DFT results

Formula & Symmetry & System & Functional & Remark & Result \\
\hline
C vacancy near the interface of SiO2 on 4H-SiC(11-20) & - & 0.8 Å into the 4H-SiC from interface 2, at a site bonded to 1 O + 3 Si & HSE06 & one site in one model; shallow levels aren't counted; the defect moves or rebonds away from this site; includes a wider rearrangement of the stack; a charge may be bound only by the small cell & favoured charge state with the Fermi energy at the 4H-SiC VBM 2 e; q at E$_F$ = E$_{CBM}$ (4H-SiC) -4 e \\
amorphous Al2O3 with 7.2 OH per nm² & - & hexafluoroacetylacetone (enol) adsorbed, 1.11 nm² cell & r²SCAN+rVV10 & one patch of a glass that a learned potential made; the slab has a lower form & change in the cell's dipole moment on adsorption (positive if its positive end points outward) -0.03 e Å; zero-point energy correction to the adsorption energy 0.01 eV; ΔS$_{ads}$^harm at 250 °C, 1 bar -212 J/(mol K) \\
Si(111) with one H on each top Si atom & - & etch step (*Si)GeH2F + HF(g) → *SiH + GeH2F2(g) (HF breaking the last Ge-Si back bond), 1.15 nm² cell & RPBE//r²SCAN+rVV10 & not checked against measurements & reactant adsorption energy before reaction (negative means binding) -0.17 eV; E$_{rxn}$, isolated reactants to isolated products -0.38 eV; reaction energy to the adsorbed products, referenced to the separated reactants, excluding desorption -0.29 eV; desorption energy of the gaseous reaction product -0.09 eV \\
the aqueous cleavage of the Si-C bond of Si(OH)3-CH2OH (a cluster model of a low-k film, as made or after a plasma) by acid hydrolysis with H3O⁺ & - & 3 further explicit waters, etchant at 1 mol/L, dissociative path & ωB97M-V/SMD//B3LYP-D4 & this method missed its lab check; probably too high, as the hydronium must stay beside the bond & Gibbs free energy of activation ΔG‡ at 25 °C for the greatest climb from the reactants or any previously reached minimum 186.8 kJ/mol; log10 of the reaction rate per bond in 1/s from the Eyring equation at 25 °C with 1 M etchant -19.9; decimal logarithm of the second-order Eyring rate coefficient per bond in dm³ mol⁻¹ s⁻¹ at 25 °C and infinite dilution -19.9 \\
single magnesium adatom on a suspended hexagonal SiO$_2$ bilayer without defects & - & where it lands & r²SCAN+rVV10 & - & Bader partial charge of magnesium 0.06 e; Hirshfeld spin population of Mg, N↑ − N↓ 0.00 μB; net magnetic moment (spin) 0 μB; shortest Mg–O interatomic distance 4.03 angstrom; shortest Mg–Si interatomic distance 4.72 angstrom \\
isolated Sc⁰–Pb⁰ atom pair & - & lowest electronic state found, spin-unrestricted & scalar-relativistic CCSD(T) & unlike r2SCAN's & number of unpaired electrons (n$_α$ − n$_β$) at r = 0.45 Å 1; number of unpaired electrons (n$_α$ − n$_β$) at r = 2.4 Å 3; number of unpaired electrons (n$_α$ − n$_β$) at r = 2.6 Å 3 \\
Al2O3 on Al0.25Ga0.75N(0001) & - & O atom (bonded to 3 Al at 1.77 to 1.85 Å; 1.1 Å into the amorphous Al2O3 from the interface at the N face (000-1) of Al0.25Ga0.75N) in a stack & PBEsol ΔSCF on HSE06 geometries & atoms' shifts narrowly missed their lab check; one small model of the interface; the glass has partly ordered & O 1s XPS peak shift towards higher binding energy from the average position inside the amorphous Al$_2$O$_3$ 0.38 eV; initial-state (IS) term of the O 1s core-level shift (CLS) with the mean line inside the amorphous Al$_2$O$_3$ taken as zero 0.48 eV; core-hole screening contribution to the O 1s shift with respect to the average line in the interior of the amorphous Al$_2$O$_3$ -0.10 eV \\
monoclinic HfO2 & P21/c & interstitial Ti, net spin 0 μB at charge +4 and 1 μB at charge +3 & HSE06 & - & charge-state transition level (3+/4+) referenced to the VBM 2.19 eV; charge-state transition level (3+/4+) under the CBM 3.53 eV \\
C2H2 adsorbed on bare CoSi2(111), ending in a Si-Co-Si trilayer & - & coverage 0.91 per nm², intact & r²SCAN+rVV10 & some Bader basins are ill defined & net atoms-in-molecules (Bader) charge on the adsorbate -1.53 e \\
short-circuited capacitor of tetragonal P42/nmc HfO$_2$(100) with Ti-terminated TiN(111) electrodes & - & 8 cation planes thick, clamped to the polar phase's lattice, pseudocubic indices, fourfold axis in the plane along the polar phase's long axis, rock-salt TiN strained to fit the film, abrupt single-domain model & RPBE on r²SCAN+rVV10 geometries & not checked against measurements & relative energy E$_{rel}$ (reference: same electrode/film/electrode stack with a polar film) 55 meV per formula unit; part of the energy relative to the polar capacitor that comes from the two interfaces and the field -0.29 J/m² \\
decomposition of surface-bound CHCOH to surface-bound CHCO and hydrogen adatom on Co(0001) & - & - & rev-vdW-DF2 & this method missed its lab check & activation energy from the adsorbed reactant 0.94 eV; E$_a$,app (from the gas-phase reactant) -2.38 eV \\
decomposition of surface-bound C$_2$H$_5$ to surface-bound CH$_3$CH and hydrogen adatom on Rh(211) & - & - & optB88-vdW//rev-vdW-DF2 & not checked against measurements & surface reaction energy ΔE, each adsorbate in its own cell -0.19 eV \\
bare TiN(100) surface & - & reaction HBpin → C6H12BO2* + H* (by C-H scission, on the surface's metal atoms; HBpin = pinacolborane), 1.16 nm² cell & r²SCAN+rVV10 & - & partial charge of the reacting C atom at the transition state from Bader analysis -0.27 e; partial charge of the reacting H atom at the transition state from Bader analysis -0.23 e \\
Si$_2$N$_2$O (disilicon dinitride oxide) & Cmc2$_1$, No. 36 & aluminum–hydrogen defect pair (Al$_\text{Si}$–H$_\text{i}$), charge +1, spin 1/2, about C1 symmetry, nucleus: Si with 1 O at 1.61 Å and 3 N at 1.70 to 1.77 Å, 1.77 Å from the atom with the most spin & r²SCAN on HSE06 geometries & - & net unpaired spin inside the atomic Voronoi polyhedron -0.006 electrons \\
gas-phase dissociative electron attachment e⁻ + Sn(O)Me → SnO + CH3⁻ & - & - & PBE0-D3(BJ)//ωB97X-D3(BJ) & not checked against measurements & thermodynamic energy threshold E$_{thr}$ at 0 K 0.80 eV \\
Mo(110) (clean surface) & - & reaction iPrOH → OiPr* + H* (by O-H scission; iPrOH = isopropanol), 1.12 nm² cell & rev-vdW-DF2//r²SCAN+rVV10 & r2SCAN+rVV10 missed its lab check on barriers & activation barrier from the adsorbed state 0.28 eV; transition-state energy relative to the separated reactants -0.75 eV \\
Si$_{0.5}$Ge$_{0.5}$(100)-(2×1), with one Cl on each dimer atom & - & etch step Cl2(g) → Cl (held as an anion, near the surface but with no covalent bond to it) + Cl (on the site's own Si and its neighbour Ge), with the surface's Si-Ge (the named bond) parted (the first reaction of Cl2 near the Si-Ge dimer bond of (*Ge)(*GeCl)(*Si)SiCl), 1.22 nm² cell & r²SCAN+rVV10 & one random arrangement of the alloy & Cl–Cl distance at the saddle point, bond broken by the reaction 2.12 angstrom; ω$_{imag}$ at the TS, lower bound on its absolute value 81 cm⁻¹ \\
gaseous SiEtCl⁺ & - & doublet, cation of: chloro(ethyl)silicon & ωB97X-D3(BJ) & - & Hirshfeld charge on Si 0.67 e; sum of Hirshfeld atomic charges over the CH2CH3 ligand 0.22 e; Hirshfeld charge on Cl 0.10 e; spin population (Hirshfeld) of the silicon atom 0.65; Hirshfeld spin density on the ethyl group 0.24; spin population (Hirshfeld) of the chlorine atom 0.11 \\
gas-phase dissociative electron attachment e⁻ + BMe3(PH3) → BMe2(PH3) + CH3⁻ & - & - & CCSD(T)//ωB97X-D3(BJ) & not checked against measurements & thermodynamic energy threshold E$_{thr}$ at 0 K 3.53 eV \\
a-Si$_3$N$_4$ surface bearing 4.3 NH$_2$ groups and 4.3 NH groups per nm² & - & reaction N-H* + WOCl4 → N-WCl4(OH)*, 1.16 nm² cell & optB88-vdW//r²SCAN+rVV10 & r2SCAN+rVV10 missed its lab check on barriers; its edge-sharing tetrahedra may be unusually reactive; one patch of a glass that a learned potential made; other bonds change too; the slab has a lower form & transition-state energy relative to the separated reactants -0.61 eV \\
gaseous TiF2(OH) & - & name: difluoro(hydroxo)titanium & CCSD(T)//ωB97X-D3(BJ) & not checked against measurements; spin-contaminated & electron affinity E(optimized neutral) − E(optimized anion) 0.65 eV; first VDE of the corresponding monoanion 1.06 eV \\
gas-phase dissociation AlH2(NHtBu)⁻ → AlH2⁻ + NHtBu & - & - & ωB97M-V//ωB97X-D3(BJ) & not checked against measurements; the ion is at best metastable & energy change on dissociation at 0 K 3.12 eV \\
α-cristobalite SiO2(101) with 4.9 single silanols per nm² & - & reaction O-WCl4* + AlMe3 → O-WMeCl3* + AlMe2Cl (ligand swap with a co-reactant; following O-H* + WCl5 → O-WCl4* + HCl; the grafted W is bonded to one O and one OH of the surface), 1.63 nm² cell & HSE06-D3(BJ)//r²SCAN+rVV10 & not checked against measurements & reactant adsorption energy (negative if bound) -1.20 eV; energy of reaction between isolated reactants and isolated products -0.79 eV; reaction energy ΔE, separated reactants → separated products, at the most favorable site found -0.71 eV; reaction energy to the adsorbed product state, referenced to the separated reactants, before desorption -2.09 eV; energy cost of desorbing the gaseous product from the surface 1.30 eV \\
gaseous HfCpCl & - & name: chloro(cyclopentadienyl)hafnium & B2GP-PLYP-D3(BJ)//ωB97X-D3(BJ) & not checked against measurements & first VDE of the corresponding monoanion 0.75 eV \\
Ge (Fd-3m) with Al on 1.56% of the Ge sites (6.8×10²⁰ cm⁻³) & - & periodic array of neutral dopants, at the undoped r2SCAN lattice, no spin-orbit coupling, conduction band edge taken at L & TASK on r²SCAN geometries & not checked against measurements & E$_F$ depth below E$_V$ (undoped host in the RBA, same hole density p) 0.361 eV; N(E$_F$) of the undoped host with rigid bands at the same hole concentration 3.1e+21 per eV per cm³ \\
clean TiN(100) versus NH$_2$/NH-terminated amorphous Si$_3$N$_4$ (4.3 and 4.3 nm⁻², respectively) & - & initial uptake of RuO4 after the inhibitor ethanethiol (100 Pa; a full layer wherever it stays), precursor at 10 Pa & transition-state theory on rev-vdW-DF2//r²SCAN+rVV10 (no better than guessing on published processes) & this method missed its lab check on sticking probabilities; first steps on ideal surfaces, not a film's selectivity; one patch of a glass that a learned potential made; the slab has a lower form; this approach missed its lab check on selectivity; uptake on TiN(100) is rough & lg of the uptake rate on TiN(100) relative to that on Si$_3$N$_4$, at 150 °C 9.5; lg of the uptake rate on TiN(100) relative to that on Si$_3$N$_4$, at 250 °C 9.0 \\
gas-phase dissociative ionization e⁻ + AlH2(iPr) → AlH2 + iPr⁺ + 2 e⁻ & - & - & r²SCAN-D4//ωB97X-D3(BJ) & not checked against measurements & thermodynamic energy threshold E$_{thr}$ at 0 K 10.10 eV \\
the gas-phase dissociation SiMe2(NH2)⁺ → SiMe(NH2)⁺ + CH3 & - & - & ωB97M-V//ωB97X-D3(BJ) & not checked against measurements & energy change on dissociation at 0 K 4.35 eV \\
the gas-phase dissociation Te(OH)(OiPr) → Te(OiPr) + OH & - & - & B2GP-PLYP-D3(BJ)//ωB97X-D3(BJ) & not checked against measurements & BDE(0 K) 2.80 eV \\
B19 IrW & - & r2SCAN structure, axes b < a < c & r²SCAN + Boltzmann transport with a constant mean free path & this method missed its lab check & normal Hall coefficient at 295 K (low field along a, negative for n-type conduction) 1.83 ×10⁻¹⁰ m³/C; low-field ordinary Hall constant at 295 K for a field applied along the b direction (positive if hole-like) 1.82 ×10⁻¹⁰ m³/C; R$_H$ (ordinary, B → 0, B ∥ c, T = 295 K, negative if electron-like) 0.630 ×10⁻¹⁰ m³/C; directionally averaged low-field Hall coefficient R$_0$ at T = 295 K 1.43 ×10⁻¹⁰ m³/C \\
pseudomorphic Cu film on fcc Co(110) & - & - & r²SCAN+rVV10 & - & in-plane biaxial strain relative to the film's own bulk fcc (110) (positive = tensile) -1.6 % \\
amorphous In-Ga-Zn oxide (In:Ga:Zn = 5:1:6) & - & Zn atom (bonded to 4 O; 3.68 Å from the defect) at an O vacancy (charge 0; the missing O was bonded to 2 In and 1 Ga; nearest metals Ga at 1.5 Å, In at 1.8 Å, Zn at 3.2 Å, In at 3.3 Å and Zn at 3.4 Å) & HSE06 on r²SCAN geometries & such values missed their lab check; a learned potential made the glass; includes a lasting rearrangement of the glass & ⁶⁷Zn quadrupole coupling constant (C_Q) 12.6 MHz \\